At the PBEsol level, AgCd$_2$AlSe$_4$ (space group I$\bar{4}$2m) shows a bulk modulus K of 56 GPa. At the PET-OMAD-S (machine-learned potential) level, La$_2$AsS (space group P4/mmm) shows an atomic volume of 27 Å3/atom. At the HSE06 level, V2MoPd (space group P4/mmm) shows a heat of formation of -0.1 eV/atom. At the r2SCAN level, MoAu (space group Pmmn) (at the lattice parameters of TaAu) shows a mean distance to the closest neighbouring atom of 2.785 angstrom and an average distance from the Mo site to its 12 nearest neighbors of 2.907 angstrom. At the PET-MAD-S 1.6 (machine-learned potential) level, PtAl$_5$ (space group I4/mcm) shows a bulk modulus K of 117 GPa. At the r2SCAN level, NbTi$_3$Sb$_2$P$_2$ (space group P3m1) (-1.5% [0001] uniaxial strain) shows an atomic volume of 18 Å3/atom. According to r2SCAN+D3(BJ), Zr2SSeTe2 (space group P3m1) (on the lattice of Mo2SSeTe2) has a near-Fermi-level density of states (DOS, window half-width ≈ 0.2 eV) of 0.814 states/eV per atom. At the HSE06 level, TiSe (space group P6$_3$/mmc) (remark: without LO-TO splitting) shows a highest Γ-point phonon frequency of 277 cm-1.